Computed values

[WC] Sr2PdPt (space group R3m): lowest optical phonon at the zone centre (negative if imaginary) = 77.38 cm⁻¹
[MACE-MPA-0 (machine-learned potential)] ScZrRuIr (space group F-43m): lowest optical phonon at the zone centre (negative if imaginary) = 149.2 cm⁻¹